Computed values

MgPd8Ga2 (C2/m); r2SCAN; real permittivity ε′ at 633 nm -7.3; optical dielectric constant (imaginary part, 633 nm) 17
LiIrAl$_{2}$ (Fm-3m); r2SCAN; real permittivity ε′ at 633 nm -7.4; optical dielectric constant (imaginary part, 633 nm) 4.0
CaRuSn$_{4}$ (I4/mcm); r2SCAN; real permittivity ε′ at 633 nm 4.1; optical dielectric constant (imaginary part, 633 nm) 21
YMg$_{4}$Zn$_{2}$ (Cmmm); r2SCAN; real permittivity ε′ at 633 nm -11; optical dielectric constant (imaginary part, 633 nm) 26
YMg$_{9}$Pd$_{2}$ (I4$_{1}$/amd); r2SCAN; real permittivity ε′ at 633 nm -14; optical dielectric constant (imaginary part, 633 nm) 13
Pd$_{5}$CuIn$_{2}$ (Pbam); r2SCAN; real permittivity ε′ at 633 nm -13; optical dielectric constant (imaginary part, 633 nm) 23
La$_{2}$Rh$_{4}$AlGe$_{3}$ (P-4m2); r2SCAN; real permittivity ε′ at 633 nm 0.53; optical dielectric constant (imaginary part, 633 nm) 14
half-Heusler MnIrSb; r2SCAN; real permittivity ε′ at 633 nm 8.0; optical dielectric constant (imaginary part, 633 nm) 13
Ca2Pt3AgSi4 (P-4m2); r2SCAN; real permittivity ε′ at 633 nm -9.9; optical dielectric constant (imaginary part, 633 nm) 11
La$_{3}$ZnAl$_{3}$Ge$_{2}$ (P-62m); r2SCAN; real permittivity ε′ at 633 nm 3.1; optical dielectric constant (imaginary part, 633 nm) 29
MgRh14Ir (P4/mmm); r2SCAN; real permittivity ε′ at 633 nm -39; optical dielectric constant (imaginary part, 633 nm) 30
LaNiSb$_{2}$ (I4/mmm); r2SCAN; real permittivity ε′ at 633 nm 0.32; optical dielectric constant (imaginary part, 633 nm) 12
YNi$_{2}$Ga$_{3}$ (P6/mmm); r2SCAN; real permittivity ε′ at 633 nm -2.5; optical dielectric constant (imaginary part, 633 nm) 14
SrYCu$_{10}$ (Pmmm); r2SCAN; real permittivity ε′ at 633 nm -8.7; optical dielectric constant (imaginary part, 633 nm) 9.3
ScAl$_{5}$ (Cmmm); r2SCAN; real permittivity ε′ at 633 nm -17; optical dielectric constant (imaginary part, 633 nm) 42
Ba$_{3}$Ca$_{4}$Ag$_{4}$ (Immm); r2SCAN; real permittivity ε′ at 633 nm -8.5; optical dielectric constant (imaginary part, 633 nm) 6.3
Au2TaAl (P4mm); r2SCAN; real permittivity ε′ at 633 nm 3.7; optical dielectric constant (imaginary part, 633 nm) 23
La$_{4}$IrAsS$_{2}$ (P2/m); r2SCAN+rVV10; real permittivity ε′ at 633 nm 10; optical dielectric constant (imaginary part, 633 nm) 4.4
YbAmO4 (R-3m); r2SCAN; real permittivity ε′ at 633 nm 5.1; optical dielectric constant (imaginary part, 633 nm) 3.5
TiNbC2 (P4/mmm); r2SCAN; real permittivity ε′ at 633 nm 6.0; optical dielectric constant (imaginary part, 633 nm) 9.2
Sc$_{4}$SbSe$_{2}$ (Cmcm); r2SCAN; real permittivity ε′ at 633 nm -0.41; optical dielectric constant (imaginary part, 633 nm) 12
Fe$_{2}$Ni$_{5}$Al (I4/mmm); r2SCAN; real permittivity ε′ at 633 nm -6.5; optical dielectric constant (imaginary part, 633 nm) 25
AgPd2Te2 (C2/m); r2SCAN; real permittivity ε′ at 633 nm -6.2; optical dielectric constant (imaginary part, 633 nm) 6.2
MgAg$_{4}$Al$_{2}$ (I4/mmm); r2SCAN; real permittivity ε′ at 633 nm -11; optical dielectric constant (imaginary part, 633 nm) 25